1. Sr$_2$Mg$_5$Al$_5$ (space group Pmmm): DFT-r2SCAN C$_{44}$ 30.7 GPa, C$_{55}$ 34.7 GPa, C$_{66}$ 31.1 GPa
2. ZnV2O4 (space group Cm): r²SCAN+U electron band mass 21.00 m0
3. SrIrCuAl$_5$ (space group Imm2): DFT-r2SCAN distance between the nearest copper and aluminum atoms 2.34 angstrom, distance between the nearest iridium and aluminum atoms 2.39 angstrom, distance between the nearest strontium and copper atoms 3.26 angstrom
4. La$_2$TiPt$_4$Ga$_3$ (space group P$\bar{4}$m2): DFT-r2SCAN DOS(E$_F$) 0.68 per eV per atom
5. MgVO(PO$_4$) (space group P$\bar{1}$): r²SCAN+U elastic shear modulus 68.1 GPa, E 172 GPa, Poisson coefficient 0.26, ρ 3.47 g/cc, bulk modulus of elasticity 116 GPa, elastic anisotropy index Aᵁ 0.62
6. Ag$_3$InSn$_2$ (space group Cmcm): DFT-r2SCAN volume 22.5 Å³ per atom
7. CaPb$_3$S$_4$ (space group Cmmm): r²SCAN+rVV10 VB1–VB2 splitting 1.72 eV
8. In$_3$Bi$_2$ (space group C2/c): r²SCAN+rVV10 density of states at the Fermi level with spin-orbit coupling 0.41 per eV per atom
9. Ta4AlGe (space group P4/mcc): DFT-r2SCAN formation energy -0.29 eV atom⁻¹
10. Ca$_2$BiZnO$_5$ (space group Cmc2$_1$): DFT-r2SCAN energy above hull (E$_{hull}$) 106 meV/atom, cohesion energy 4.56 eV atom⁻¹, ρ 5.82 g/cc, energy of formation including the spin-orbit interaction -2.048 eV atom⁻¹
11. Pa2PN5 (space group C2/c): DFT-r2SCAN distance between the nearest phosphorus and nitrogen atoms 1.62 angstrom, distance between the nearest protactinium and nitrogen atoms 2.27 angstrom
12. Sr2LaTaO6 (space group P21/c): DFT-HSE06 theoretical direct band gap 5.50 eV, theoretical SOC-corrected band gap 5.30 eV, theoretical direct gap E$_g$,dir with spin-orbit coupling included 5.44 eV
13. Cs$_2$UO$_2$Cl$_4$ (caesium uranyl chloride) (space group C2/m): r²SCAN+rVV10 magnitude of the Cl quadrupole coupling constant 11.3 MHz, frequency of the uppermost Cl NQR line 6.23 MHz
14. LaCoN$_3$ (space group Cmmm): DFT-HSE06 largest sphere-integrated Co moment magnitude 1.68 μB
15. Sc$_3$Ni$_2$Sn$_4$ (space group C2/m): DFT-r2SCAN volume 20.4 Å³ per atom
16. IrB (iridium monoboride) (space group P4/nmm): DFT-r2SCAN small-sphere absorption in water over the 400–700 nm range 14 μm²/μm³, small-sphere absorption in water over the 700–1350 nm range 2.9 μm²/μm³
17. DyCoC$_2$ (space group Amm2): DFT-r2SCAN imaginary part of the interband dielectric function at 3 eV 12, imaginary part of the interband dielectric function at 5 eV 6.0
18. YMg$_2$Au$_4$Zn (space group R$\bar{3}$m): DFT-r2SCAN (remark: metallic, and in good metals electrons carry most of the heat) bulk/shear modulus ratio 3.66, longitudinal speed of sound 3.40 km s⁻¹, S-wave velocity V$_S$ 1.52 km s⁻¹, average speed of sound 1.72 km s⁻¹, Θ$_D$ 192 K, minimum lattice thermal conductivity 0.51 W/m·K
19. Pt$_2$TiAl (space group Pmmm): DFT-r2SCAN bulk modulus 204 GPa
20. SrZn$_5$ (space group Pnma): DFT-r2SCAN average volume of strontium atoms by Bader partitioning 20.4 Å³, average volume of zinc atoms by Bader partitioning 18.4 Å³
21. WN$_2$ (tungsten dinitride) (space group P6$_4$22): DFT-r2SCAN ab-plane hole mass 1.1 m0, hole effective mass along c 0.67 m0
22. Y$_2$MgRh$_4$As$_3$ (space group P$\bar{4}$m2): DFT-r2SCAN CIELAB lightness L* 73, CIELAB a* (+ red, − green) -2, colour coordinate b* 0.00, CIELAB chroma C* 2
23. TiPd2Cu (space group P4/mmm): DFT-r2SCAN formation energy -0.47 eV atom⁻¹
24. tetragonal TaRu: DFT-r2SCAN density of states at the Fermi level with spin-orbit coupling 0.91 per eV per atom, atomisation energy per atom including spin-orbit effects 7.17 eV atom⁻¹